Crystal, Space group, Case, Method, Remark, Result
MoVS3Te, P3m1, -, SCAN+rVV10, -, volume 19.5 Å³/atom
Al5N2As2Sb, R3m, -, HSE06, doubtful: it includes the strain energy of another functional's geometry, enthalpy of formation -0.36 eV/atom
MgHgZn2S4, R3m, -, r2SCAN, without LO-TO splitting, ω_max(Γ) 383 cm-1
tantalum diarsenide, P-1, -, GAM, -, D(E) averaged from about 0.4 eV below to about 0.4 eV above E_F 0.172 states/eV per atom
In5AlSb5As, P3m1, -, PET-OMAD-S (machine-learned potential), -, K_0 46 GPa
GeSi2, C2/m, -, evGW0@r2SCAN, -, calculated E_g (direct) 1.571 eV
wurtzite cadmium sulphide, -, "uniaxially strained by -2.25% along [1-100], zero transverse strain", r2SCAN, -, strain-induced change in total energy 3.424 meV per atom; uniaxial stress σ (positive in tension) -1.924 GPa
VHg2, I4/mmm, -, HSE06, doubtful: the cell isn't fully relaxed, net magnetic moment μ 0.00 Bohr magnetons per atom
Ba2RuZnO6, Fm-3m, -, optB86b-vdW, not the ground state, D(E) averaged from about 0.2 eV below to about 0.2 eV above E_F 0.525 states/eV per atom; spin polarization near the Fermi level 88.72 %; maximum spin magnetic moment on a single atom 1.209 μ_B
Nb8Cu2AlIn, P422, -, AM05, -, D(E) averaged from about 0.4 eV below to about 0.4 eV above E_F 0.882 states/eV per atom
ScIrCoGa, F-43m, -, r2SCAN, -, lowest q = 0 optical phonon frequency ν_opt (minus sign if imaginary) 176.9 cm-1
Ba2GaSi, Amm2, -, PBEsol+D3(BJ), -, D(E) averaged from about 0.2 eV below to about 0.2 eV above E_F 0.798 states/eV per atom; ⟨v_F⟩ 2.356 10⁵ m/s
Au4Si, I-42m, uniaxially strained by -1.5% along [110], r2SCAN, -, cell parameter a 5.694 Å; unit-cell parameter c 5.551 Å; density 15.06 g/cc; mean nearest-neighbour distance 2.494 Å; shortest bond length from Si to its first coordination sphere 2.493 Å; longest Si–X distance (X = first-shell neighbor) 2.567 Å
Ga2BN2P, Imm2, uniaxially strained by +1% along [001], r2SCAN, -, strain-induced change in total energy 0.903 meV per atom; uniaxial stress σ (positive in tension) 2.554 GPa
MgCd2BeSe4, Pm, lattice fixed to that of MgCd2BeS4, PBEsol, -, lowest q = 0 optical phonon frequency ν_opt (minus sign if imaginary) -31.92 cm-1; direction-averaged optical dielectric constant 6.529; direction-averaged n(0) 2.555
MgMnTeO6, P312, -, HSE06, not the ground state, calculated bandgap energy 3.98 eV
YLuCuO2, I4mm, -, PBEsol, -, enthalpy of formation -2.32 eV/atom
LaSc3GaN5, R3m, -, PET-OMat-S (machine-learned potential), without LO-TO splitting, ω_max(Γ) 598 cm-1
hexagonal HfRuP, -, -, r2SCAN+rVV10, -, volume 14.8 Å³/atom
Be5Ti, P6/mmm, lattice fixed to that of Be5Hf, PBEsol, -, ρλ along the c-axis 19.71 10⁻¹⁶ Ω m²
ScIn2N3, P-3m1, -2.25% biaxial strain in the (0001) plane, TASK, -, calculated bandgap energy 2.13 eV
In4SSe5, C2/m, -, PBEsol, -, enthalpy of formation -0.45 eV/atom
AgCdAsS4, I-4, -, PBEsol, -, K_0 35 GPa
ordered In0.5Ga1.5Te5, Cm, -, rVV10, -, enthalpy of formation -0.20 eV/atom
CaSnTe2, P4/mmm, -, SOGGA11, -, K_0 47 GPa
La2OSe2, Ibam, -, PBEsol, -, directionally averaged hole effective mass (harmonic mean) 0.467 mₑ; G_H 28.99 GPa; Young's modulus E in the Hill approximation 77.21 GPa; ν_H 0.332; polycrystalline longitudinal sound velocity 4.247 km s⁻¹
Ra3Sr3Te2O4, P-1, -, PBEsol, -, enthalpy of formation -2.18 eV/atom
Cu2HgSiS4, Pc, -, r2SCAN, -, calculated bandgap energy 1.00 eV
ScLaYAg, P4mm, -, PBEsol, without LO-TO splitting, ω_max(Γ) 168 cm-1
HfNbC2, R-3m, (11-20)-plane biaxial strain: +3%, LDA, "doubtful: the average over energy may be far from the value at the Fermi level itself, and can even change the other way", D(E) averaged from about 0.2 eV below to about 0.2 eV above E_F 0.330 states/eV per atom
ZrSi2C3, Imm2, -, PBEsol, -, cell parameter a 3.202 Å; lattice parameter b 9.935 Å; unit-cell parameter c 4.540 Å; density 4.219 g/cc; mean nearest-neighbour distance 1.928 Å
ordered In0.2Al0.8P, Imm2, -, r2SCAN, -, calculated bandgap energy 1.74 eV